DFT results

HSE06-D3//r²SCAN+rVV10 gives InMe3 adsorbed on amorphous Si3N4 with 4.3 NH2 and 4.3 NH per nm² (coverage 0.86 per nm², intact) (remark: not checked against measurements; one small patch, and a learned potential made the glass; the surface is metastable, as it has a lower form; at best metastable, as a reacted form is lower in r2SCAN+rVV10) an adsorption energy (negative if bound) of -1.38 eV. r²SCAN+rVV10 on rev-vdW-DF2 geometries predicts that an ordered monolayer of the phosphonic acid C12H27O3P (R-PO(OH)2 → RPO3* + H2, R = dodecyl) on pristine (0001) facet of Co (grafting density 4.76 molecules/nm², 1 per simulation cell) (remark: not checked against measurements) has a reaction energy per molecule (from the uncoated surface and the gas, negative if favourable) of -2.88 eV and a work function of the uncoated surface of 5.09 eV. r²SCAN-D4//ωB97X-D3(BJ) gives the vapor-phase elimination of atomic O from MoO$_2$F$_2$ to give MoOF$_2$ (remark: not checked against measurements) a bond dissociation energy at 0 K of 6.68 eV. transition-state theory on ωB97M-V//r²SCAN+rVV10 gives the reaction O-H* + Ru(chd)(CO)3 → O-Ru(CO)3(chd·H)* (Ru(chd)(CO)3 = tricarbonyl(1,3-cyclohexadiene)ruthenium) on a-TiO$_2$ with an OH site density of 4.1 sites/nm² (A = 1.46 nm², P = 10 Pa) (remark: r2SCAN+rVV10 missed its lab check on sticking probabilities; one patch of a glass that a learned potential made) a Arrhenius activation energy of the reaction from the adsorbed state (250 °C) of 0.79 eV, a log10 of the rate constant of the reaction from the adsorbed state in s⁻¹ (250 °C) of 4.3, a log10 of the reverse rate constant in s⁻¹ (250 °C) of 5.4 and a log10 of the forward rate per site in s⁻¹, ignoring the reverse reaction (250 °C) of -1.4. r²SCAN + T-matrix and Boltzmann transport predicts that a germanium-on-carbon substitution (Ge$_{\mathrm{C}}$) in 3C-silicon carbide (neutral, defect concentration 1 × 10²⁰ cm⁻³) (remark: this method missed its lab check) has a mean phonon-defect scattering rate (2 THz) of 0.46 ns⁻¹, a mean phonon-defect scattering rate (3 THz) of 3.7 ns⁻¹, a mean phonon-defect scattering rate (4 THz) of 28 ns⁻¹, a mean phonon-defect scattering rate (6 THz) of 270 ns⁻¹, a mean phonon-defect scattering rate (8 THz) of 110 ns⁻¹ and a mean phonon-defect scattering rate (12 THz) of 94 ns⁻¹. r²SCAN on HSE06 geometries gives a pair made of a nitrogen-on-oxygen substitution and a tin-on-gallium substitution (N$_{\mathrm{O}}$–Sn$_{\mathrm{Ga}}$) in InGaZnO$_4$ (IGZO) [P2/m, #10] (Ga and Zn ordered in rows, charge +1, spin 1/2, on the O site with 2 Ga and 2 Zn at a mean 2.03 Å, about C1 symmetry, nucleus: Ga with 4 O at 1.86 to 2.23 Å and 1 N at 1.92 Å, 1.92 Å from the atom with the most spin) (remark: the isotropic part lacks core polarization; in a test radical the isotropic part was over 25% off the all-electron value) an isotropic ⁶⁹Ga hyperfine coupling a of -101 MHz and an axial ⁶⁹Ga hyperfine coupling b (A∥ = a + 2b) of -1.58 MHz. rev-vdW-DF2 predicts that Rh(CH3NC(CH3)NCH2)(CO)2 adsorbed on Rh(111) precovered with 23.5 B per nm² (1.57 nm² of surface per periodic cell) (remark: the surface itself rearranges; the layer rearranges into a lower form than its reference; an adsorbed state may be short-lived; the search may have missed a lower arrangement of the layer) has a shortest bond from adsorbate Rh to surface B of 2.25 Å, a shortest bond from adsorbate C to surface B of 1.64 Å, a shortest bond from adsorbate N to surface B of 1.49 Å, a longest C-N bond length within the adsorbate of 1.47 Å, a C-C bond length within the adsorbate of 1.51 Å and a Rh-N bond length within the adsorbate of 2.19 Å. r2SCAN predicts that a pair of Ru atoms, each substituting for Cu, in Cu (copper) [Fm-3m, #225] (4.39 Å pair in a 108-site cell, parent sites 4.37 Å apart, 2 host atoms common to both first shells) (remark: this method missed its lab check on indium's pairs in Cu and Ag; the interaction reaches far, so further shells and periodic images may matter) has a binding energy (positive if they attract) of -0.086 eV.